Simulation summary

optB86b-vdW gives a 4-layer stack of WS2 in AbA CaC AbA BaB stacking (sites lettered from the bottom, anions in capitals) (remark: not checked against measurements; this method probably binds layers somewhat too strongly) an interlayer binding energy per unit area per interface of 25.16 meV Å⁻².